First-principles data

crystal; symmetry; theory; result
tetragonal AcZn₂PN₄; I4̄2m, tetragonal; r²SCAN; "energy above hull 0.0 meV/atom; cohesive energy 4.44 eV/atom; density 7.40 g/cm³; formation energy with spin-orbit coupling -0.811 eV/atom"
tetragonal V₂Ir₉Pt; P4/mmm, tetragonal; r²SCAN; "permittivity at 633 nm (ε1) -15; permittivity at 633 nm (ε2) 44"
orthorhombic Mg₃Zn₂Ga₂; Immm, orthorhombic; r²SCAN; "shear modulus 30.0 GPa; Young's modulus 76.9 GPa; Poisson ratio 0.28; density 4.52 g/cm³; hydrostatic bulk modulus 55.2 GPa; universal anisotropy index 1.3"
tetragonal Rb₂Mg₂BiAs; P4mm, tetragonal; r2SCAN+rVV10; "theoretical least direct gap 1.08 eV; theoretical band gap with spin-orbit coupling 0.60 eV"
monoclinic Ba₂Sr₃CaMg₂Si₄O₁₆; Pm, monoclinic; r2SCAN shifted to the HSE06 gap; "refractive index at long wavelengths 1.75; electronic permittivity 3.05; refractive index at 589 nm 1.77; birefringence at long wavelengths 0.036; birefringence at 589 nm 0.037; Abbe number 60"
trigonal PbUHfO₆; P3̄1c, trigonal; r²SCAN; "mean Bader basin volume (Pb) 22.6 Å³; mean Bader basin volume (U) 14.6 Å³; mean Bader basin volume (Hf) 10.3 Å³; mean Bader basin volume (O) 15.9 Å³"
tetragonal NbVMn₂; P4/mmm, tetragonal; r²SCAN; "unscreened plasma energy of free electrons 5.46 eV; least unscreened plasma energy over polarisations 5.29 eV; lowest plasmon 11.52 eV; sunlight absorbed by an opaque piece 43 %; daylight through a 10 nm film 24 %; width of hyperbolic range 0.00 eV"
rhombohedral Li₄CaBi₂; R3̄m, rhombohedral; r²SCAN; "quadrupole coupling size (Bi) 73.6 MHz; highest NQR line (Bi) 12.3 MHz"